Calculated properties

According to HSE06, the C-O pair (C_Si–O_N) in β-silicon nitride (charge 0, spin 1/2, on the N site with 3 Si at a mean 1.73 Å, about Cs symmetry, nucleus: Si with 4 N at 1.72 to 1.77 Å, 2.79 Å from the atom with the most spin, mean of 2 alike) has a net spin within the atom's Voronoi cell of 0.013 electrons, a p-projected spin magnetization within the atom's PAW sphere of 0.003 electrons and a d contribution to the site's PAW-sphere spin magnetisation of 0.004 electrons.